DFT-r2SCAN run on TiPdAl5 (P4/mmm) finished: volume = 16 Å³ per atom
r2SCAN+rVV10 run on La8As3Te4S (R-3m) (remark: metallic, and in good metals electrons carry most of the heat) finished: bulk over shear modulus = 1.81, longitudinal sound speed = 4.29 km/s, transverse sound speed = 2.42 km/s, mean sound speed = 2.69 km/s, Debye temperature = 255 K, minimum lattice thermal conductivity = 0.51 W/(m K)
r2SCAN+U run on Sr2CoF6 (P21/c) finished: energy of formation = -3.6 eV per atom
r2SCAN+rVV10 run on K2NbBr6 (P21/c) finished: electrons per atom (filled shells, K 3p) = 6.0, band centre from the valence band top (filled shells, K 3p) = -13.66 eV, electrons per atom (filled shells, Nb 4d) = 3.7, electrons per atom (filled shells, Br 4p) = 5.4, band centre from the valence band top (filled shells, Br 4p) = -3.15 eV
DFT-r2SCAN run on VPd8Al2 (C2/m) finished: field gradient Vzz (V) = -1.11 ×10²¹ V/m², field gradient's asymmetry (V) = 0.68, quadrupole coupling size (V) = 1.40 MHz, highest NQR line (V) = 0.285 MHz, field gradient Vzz (Al) = -1.05 ×10²¹ V/m², field gradient's asymmetry (Al) = 0.71
r2SCAN+rVV10 run on Tl3Y2ScS6 (C2/m) finished: electrons per atom (filled shells, Tl 6s) = 1.9, band centre from the valence band top (filled shells, Tl 6s) = -4.72 eV, electrons per atom (filled shells, Tl 6p) = 0.9, electrons per atom (filled shells, Y 4d) = 1.8, electrons per atom (filled shells, Sc 3d) = 1.6, electrons per atom (filled shells, S 3p) = 4.7
DFT-r2SCAN run on Sr2MgGeN (P4/mmm) finished: colour CIELAB (L*) = 63, colour CIELAB (a*) = 1, colour CIELAB (b*) = -9, colour CIELAB (C*) = 9
r2SCAN shifted to the HSE06 gap run on ordered Ge0.4375Si0.5625 (Pm) finished: calculated onset above band gap = 1.36 eV, onset of direct absorption at 10 per μm = 2.70 eV, direct absorption at 589 nm = 0.53 per μm, efficiency of an ideal solar cell 0.5 μm thick by direct absorption = 8.1 %
DFT-r2SCAN run on Nb2BN (Cmcm) finished: states at the Fermi level = 0.26 per eV per atom
r2SCAN+U shifted to the HSE06 gap run on MgMnF4 (Cm) finished: onset of direct absorption at 1 per μm = 7.16 eV, calculated onset above band gap = 1.31 eV, onset of direct absorption at 10 per μm = 7.97 eV, direct absorption at 589 nm = 0.00 per μm, efficiency of an ideal solar cell 0.5 μm thick by direct absorption = 0.0 %
r2SCAN+rVV10 run on K2LiPuBr6 (P21/c) finished: energy of formation = -1.9 eV per atom
DFT-r2SCAN run on Sr2PtSbO6 (C2/m) finished: field gradient Vzz (Sr) = -6.81 ×10²¹ V/m², field gradient's asymmetry (Sr) = 0.56, quadrupole coupling size (Sr) = 50.2 MHz, highest NQR line (Sr) = 8.16 MHz, field gradient Vzz (Sb) = -19.2 ×10²¹ V/m², field gradient's asymmetry (Sb) = 0.02
r2SCAN+rVV10 run on Sr4Pt (Cmce) finished: plasma frequency = 2.01 eV, rms Fermi velocity = 3.37 ×10⁵ m/s, resistivity times mean free path = 43.5 ×10⁻¹⁶ Ω m², lowest plasma frequency = 1.80 eV, highest plasma frequency = 2.29 eV, resistivity times mean free path along best axis = 33.5 ×10⁻¹⁶ Ω m²
DFT-r2SCAN run on La3Mg2Pd4 (C2/m) finished: electrons per atom (filled shells, La 5d) = 2.2, band centre from the Fermi level (filled shells, La 5d) = -2.24 eV, electrons per atom (filled shells, La 4f) = 0.2, band centre from the Fermi level (filled shells, La 4f) = -2.19 eV, electrons per atom (filled shells, Pd 4d) = 9.4, band centre from the Fermi level (filled shells, Pd 4d) = -3.31 eV
r2SCAN+rVV10 shifted to the HSE06 gap run on Ba3YInS6 (R-3c) finished: refractive index at 589 nm (across c) = 2.40, refractive index at 589 nm (along c) = 2.51
DFT-r2SCAN run on CuZn(SO4)2 (C2/m) finished: density = 4.00 g/cm³